| crystal | symmetry | system | theory | result |
|---|---|---|---|---|
| Al₂CuNiRu₂ | P4mm | neutral Ni vacancy, 24-atom cell | HSEsol | N(E) within ~0.4 eV of EF 0.632 states/eV per atom |
| B₈Mn₇V | P-1 | middle pair | r²SCAN | N(E) within ~0.4 eV of EF 0.412 states/eV per atom; spin polarisation of the electronic states near the Fermi level 17.65 %; net μ_spin per cell 29.8 μ_B; largest local spin magnetic moment μ_spin 2.331 μ_B; pair interaction energy E_int (negative values indicate attraction) 0.011 eV |
| CsCl-type CoSi | Pm-3m | Mg substituting for Co, 1 in 16 | OFR2 | N(E) within ~0.4 eV of EF 0.601 states/eV per atom; spin polarisation of the electronic states near the Fermi level -46.54 %; net μ_spin per cell 8.802 μ_B; largest local spin magnetic moment μ_spin 0.677 μ_B |
| SnSi6C | P3m1 | Sb substituting for Sn, 1 in 4 | MS-PBEl | N(E) within ~0.4 eV of EF 0.120 states/eV per atom |